DFT results

1. SiGe (F-43m) with Tl on 6.25% of the Si sites (1.5×10²¹ cm⁻³), ordered alloy, periodic array of neutral dopants, at the undoped r2SCAN lattice, no spin-orbit coupling: HSE06 on r2SCAN geometries (remark: not checked against measurements) doping-induced shift of the lowest sublevel of the split valence band edge -0.924 eV, spectral weight of the lowest sublevel of the split valence band edge 15 %, doping shift ΔE_v of the second-lowest-energy component of the split VB edge 0.337 eV, Bloch spectral weight of the second level of the split VBM in order of increasing energy 82 %
2. YAl₃N₄ [Cm], B at an interstitial site (Bᵢ), ordered alloy: r2SCAN with HSE06 band edges (remark: a charge may not be stable; a lower state may be missing) minimum stable charge state -2 e
3. B₄C [Cm], Sn dopant on a C site (Sn_C), 2a site, CN = 6 (B), d_avg = 1.74 Å: DD-RSH-CAM most positive thermodynamically stable charge state 1 e, minimum stable charge state -2 e
4. a-In–Ga–Zn–O with cation ratio In:Ga:Zn = 2:1:1, 11 O atoms (those within 4 Å of the defect) at an O vacancy (charge 0; the missing O was bonded to 1 In and 2 Ga; nearest metals Ga at 1.6 Å, Ga at 1.6 Å, In at 2.1 Å, Zn at 3.2 Å and In at 3.2 Å): r2SCAN meta-GGA (remark: not checked against measurements; a learned potential made the glass) average initial-state O 1s BE shift vs. the same atoms in the defect-free cell 0.01 eV
5. the gas-phase ligand exchange ScBr3 + AlH3 → ScHBr2 + AlH2Br: ωB97X-D3(BJ) 298 K reaction entropy at 1 bar 29.2 J/(mol K), ZPE contribution to the enthalpy of reaction -0.5 kJ/mol
6. RuI₃* → RuI₂* + I* on Ru(0001): optB88-vdW//rev-vdW-DF2 (remark: the same calculation in rev-vdW-DF2 missed its lab check) activation energy (E_a) relative to the adsorbed reactant state 0.09 eV
7. adlayer of CuCp on Al-terminated θ-CuAl2(001), simulation cell of 1.46 nm² in the surface plane: RPBE//rev-vdW-DF2 (remark: not checked against measurements) average formation energy per adsorbed species at 4.8 per square nanometre, referred to solid copper and the gases CH₄ and H₂ 7.29 eV, average formation energy per adsorbed species at 5.5 per square nanometre, referred to solid copper and the gases CH₄ and H₂ 7.62 eV
8. hydroxylated wurtzite ZnO(0001) (5.6 bridging OH/nm²), band of the bend of OH bonded to three Zn (the lower in wavenumber of 2 such; one mode per cell), lateral cell size 1.1 nm²: rev-vdW-DF2 (remark: not checked against measurements; the slab has an unscreened polarization field) IR intensity per cell with the field normal to the surface 0.0 km/mol
9. gaseous BMe(AsH3)⁺, doublet, cation of: (arsine)(methyl)boron: ωB97X-D3(BJ) d(B–C) 1.515 Å, d(B–As) 2.045 Å, θ(As–B–C) 131 °
10. Ga dangling bond (backed by three As) with added H near the interface of Al2O3 on In0.5Ga0.5As(110), 0.8 Å into In₀.₅Ga₀.₅As from interface 2, bottom In₀.₅Ga₀.₅As (110) face / Al₂O₃: HSE06 hybrid DFT (remark: one site in one model; a lower structure may be missing; not checked against measurements) energy gain on capture of a free H atom (positive if bound) without change of the charge state 0 3.03 eV, energy cost of removing the bound H as a free atom with the Fermi energy at the valence band edge E_v of In₀.₅Ga₀.₅As 1.81 eV, H binding energy E_b (free-atom reference, positive if bound, E_F at In₀.₅Ga₀.₅As midgap) 2.07 eV, BE w.r.t. free H atom (positive = bound, E_F at In₀.₅Ga₀.₅As CB edge) 2.33 eV
11. 3C-SiC (space group F-43m) doped with 3.0×10²¹ cm⁻³ Bi occupying 6.25% of the C sites, periodic dopants in the neutral charge state, lattice vectors of the r2SCAN-relaxed undoped host, spin-orbit effects omitted: HSE06 on r2SCAN geometries (remark: not checked against measurements; its carriers are neither clearly free nor bound; the valence band edge is ill-defined) calculated mean energy of the Bi p level in the gap (above the valence band edge) 0.31 eV, calculated bottom of the Bi p level in the gap (above the valence band edge) 0.25 eV, calculated top of the Bi p level in the gap (above the valence band edge) 0.39 eV, degree of filling of the bismuth p level in the forbidden gap 100 %, share on Bi of the Bi p level in the gap 33 %
12. 4H-SiC(0001), with one H on each top Si atom, after adsorbing 4.1 HF per nm², removal of one surface atom as SiF3(g), 0.98 nm² cell: RPBE//r2SCAN+rVV10 (remark: not checked against measurements; a rebuilt layer, which a real surface needn't reach; an upper bound; on the hexagonally stacked one of this polytype's two terraces) E_rem, lowest value among the sites found, any ligands sourced from the surface 3.52 eV
13. monoclinic ZrO₂ (P21/c) (011) surface, with water at a chemical potential of -1.0 eV from a free molecule's energy at 0 K, lowest termination found: r2SCAN+rVV10 (remark: not checked against measurements) water coverage 7.9 H2O per nm²
14. amorphous indium gallium zinc oxide (In:Ga:Zn = 3:2:1 in atomic ratio) with interstitial oxygen, site forming a peroxide in charge state 0, one O bonded to Ga (1.86 Å) and In (2.18 Å), the other to Ga (2.16 Å) and In (2.17 Å), Fermi level at the CBM, relative to ½O₂: HSE06 (relaxed in HSE06) (remark: a learned potential made the glass; not checked against measurements, and a related check on crystals missed; one site in one model; includes a lasting rearrangement of the glass) E_f (q = -1) 0.38 eV
15. CH₃N(CH)NH₂* → CH₃NCH* + NH₂* on Co(0001): harmonic transition-state theory on r2SCAN+rVV10//rev-vdW-DF2 (remark: the same calculation in rev-vdW-DF2 missed its lab check on barriers) log10 of the forward rate constant in s⁻¹ at 200 °C 7.4, log10 of the forward rate constant in s⁻¹ at 300 °C 8.4, log10 of the forward rate constant in s⁻¹ at 400 °C 9.2, log10 of the reverse rate constant in s⁻¹ at 300 °C, per site at unit coverages -7.5
16. h-BN-like AlN with 8.33% In substitution on the cation sublattice, layers constrained to be planar, pinned to the wurtzite polymorph's (0001) surface mesh, biaxial in-plane strain of +3%, cation disorder from a single Al₄₄In₄N₄₈ SQS: r2SCAN+rVV10 volume per cation 19.72 Å^3, c/a lattice parameter ratio 1.348, half the trace of the in-plane stress tensor (tensile positive) -13.5 GPa
17. dissociative attachment process e + BiH₃ → H⁻ + BiH₂ in the gas phase: CCSD(T)//ωB97X-D3(BJ) (remark: not checked against measurements) minimum energy thermochemically required for the reaction at 0 K 1.72 eV
18. the gas-phase dissociative ionization e⁻ + AuMe2(PMe3) → AuMe2 + PMe3⁺ + 2 e⁻: r2SCAN-D4//ωB97X-D3(BJ) (remark: not checked against measurements) minimum energy thermochemically required for the reaction at 0 K 8.69 eV
19. gas-phase dissociation RuCpMe(CO) → RuCp(CO) + CH3: B2GP-PLYP-D3(BJ)//ωB97X-D3(BJ) (remark: not checked against measurements) BDE(0 K) 2.60 eV
20. β-Si₃N₄, Sb dopant on a N site (Sb_N), charge -2, on the N site with 3 Si at 1.73 to 1.74 Å, atom: N with 2 Si at 1.65 to 1.66 Å, 2.7 Å from the defect: PBEsol ΔSCF on r2SCAN geometries (remark: such values missed their lab check) N 1s core-level shift relative to the same site in the perfect crystal -3.13 eV, N 1s XPS chemical shift vs. the mean of all nitrogen sites in the defect-free crystal -3.03 eV
21. Ge-substituted ZrO₂ with the tetragonal P42/nmc structure and an Ge cation fraction of 18.8%, fully relaxed Zr₂₆Ge₆O₆₄ supercell, one special quasi-random structure: DFT (PBEsol) (remark: not checked against measurements) shortest pseudocubic lattice parameter 5.017 Å, intermediate pseudocubic lattice parameter 5.017 Å, longest edge of the pseudocubic cell 5.218 Å
22. the gas-phase reaction Mo(cyclo[CH2CHCHCHCHCHCH])(CO)2 + Si(NH2)4 → MoH(cyclo[CH2CHCHCHCHCHCH])(NHSi(NH2)3)(CO)2, second reactant: a molecular model of an amino group; surface modeled: silicon nitride: PW6B95-D3(BJ)//ωB97X-D3(BJ) (remark: not checked against measurements) ΔH‡ (298 K, singlet path, vs. separated reactants) 25.7 kJ/mol
23. one Mn atom on a free-standing InSe monolayer missing one Se atom from its upper face, at the highest point of the minimum-energy path through the sheet: r2SCAN+rVV10 atom height above the monolayer mid-plane -0.33 Å, Bader effective charge of Mn, positive for electron loss 0.49 e, Hirshfeld spin population of Mn, N↑ − N↓ 3.74 μ_B, total magnetization 3 μ_B, d_min(Mn–In) 2.61 Å, E_def(sheet) 1.20 eV
24. alpha-Al₂O₃ [R3̄c], N-vacancy pair (N_O–V_O), charge +2, spin 1/2, about C1 symmetry, nucleus: Al with 4 O at 1.75 to 1.96 Å and 1 N at 1.86 Å, 1.86 Å from the atom with the most spin: DD-PBE0 on HSE06 geometries N↑ − N↓ in the atom's Voronoi cell -0.004 electrons